Simulation summary

When trigonal Mo1 S1 Se1 Te2 W1 (P3m1) is calculated with r2SCAN+rVV10, the WMoSeTe3–WMoSeS3 mixing energy (P3m1 endmembers as reference) is 39.65 meV/atom.